First-principles data

AFQMC on cohesion (against r2SCAN) predicts that the strontium silver phosphide SrAgP (#194) has a ΔE_coh (AFQMC − DFT) of -0.11 eV atom⁻¹.

AFQMC on cohesion (against r2SCAN+rVV10) predicts that antifluorite Li2Te has a ΔE_coh (AFQMC − DFT) of 0.02 eV atom⁻¹.

AFQMC on cohesion (against r2SCAN+rVV10) gives RbSbTe2 (#166) a ΔE_coh (AFQMC − DFT) of -0.08 eV atom⁻¹.

AFQMC on cohesion (against r2SCAN) gives the lead magnesium oxide PbMgO3 (#161) a ΔE_coh (AFQMC − DFT) of 0.10 eV atom⁻¹.

AFQMC on cohesion (against r2SCAN+rVV10) predicts that the potassium copper arsenide K2CuAs (#63) has a ΔE_coh (AFQMC − DFT) of -0.21 eV atom⁻¹.

AFQMC on cohesion (against r2SCAN) predicts that RuSi4P4 (#1) has a ΔE_coh (AFQMC − DFT) of 0.15 eV atom⁻¹.

AFQMC on cohesion (against r2SCAN) predicts that the barium magnesium oxide BaMg2O3 (#36) has a ΔE_coh (AFQMC − DFT) of -0.07 eV atom⁻¹.

AFQMC on cohesion (against r2SCAN) gives double perovskite MoZnBa2O6 a ΔE_coh (AFQMC − DFT) of -0.02 eV atom⁻¹.

AFQMC on cohesion (against r2SCAN+rVV10) predicts that SiAsS (C2/m) has a ΔE_coh (AFQMC − DFT) of -0.06 eV atom⁻¹.

AFQMC on cohesion (against r2SCAN) gives In2Ra3O5F2 (#139) a ΔE_coh (AFQMC − DFT) of -0.01 eV atom⁻¹.

AFQMC on cohesion (against r2SCAN) predicts that the silver magnesium fluoride AgMgF3 (#167) has a ΔE_coh (AFQMC − DFT) of -0.03 eV atom⁻¹.

AFQMC on cohesion (against r2SCAN) gives InMg2SbN4 (#31) a ΔE_coh (AFQMC − DFT) of 0.05 eV atom⁻¹.

AFQMC on cohesion (against r2SCAN) predicts that GaAlP2 (P-4m2) has a ΔE_coh (AFQMC − DFT) of 0.10 eV atom⁻¹.

AFQMC on cohesion (against r2SCAN) predicts that CaAl2As2O7 (R32) has a ΔE_coh (AFQMC − DFT) of -0.02 eV atom⁻¹.

AFQMC on cohesion (against r2SCAN) predicts that Li2SiO3 (Cmc21) has a ΔE_coh (AFQMC − DFT) of 0.04 eV atom⁻¹.

AFQMC on cohesion (against r2SCAN+rVV10) predicts that the silver zinc gallium sulfide AgZnGaS3 (#8) has a ΔE_coh (AFQMC − DFT) of -0.10 eV atom⁻¹.

AFQMC on cohesion (against r2SCAN+rVV10) gives KAg2Cl3 (Immm) a ΔE_coh (AFQMC − DFT) of -0.10 eV atom⁻¹.

AFQMC on cohesion (against r2SCAN+rVV10) gives K2TeBr4 (#139) a ΔE_coh (AFQMC − DFT) of -0.04 eV atom⁻¹.

AFQMC on cohesion (against r2SCAN) gives β-TeO3 a ΔE_coh (AFQMC − DFT) of -0.07 eV atom⁻¹.

AFQMC on cohesion (against r2SCAN) predicts that scheelite-type ZnCaF4 has a ΔE_coh (AFQMC − DFT) of -0.08 eV atom⁻¹.

AFQMC on cohesion (against r2SCAN) predicts that InAl(BO3)2 (R-3) has a ΔE_coh (AFQMC − DFT) of -0.02 eV atom⁻¹.

AFQMC on cohesion (against r2SCAN) gives the indium aluminum nitride In2AlN3 (#36) a ΔE_coh (AFQMC − DFT) of 0.12 eV atom⁻¹.

AFQMC on cohesion (against r2SCAN) predicts that SrAgTeF (P4/nmm) has a ΔE_coh (AFQMC − DFT) of -0.05 eV atom⁻¹.

AFQMC on cohesion (against r2SCAN) predicts that Cu2MgSnS4 (I-42m) has a ΔE_coh (AFQMC − DFT) of 0.01 eV atom⁻¹.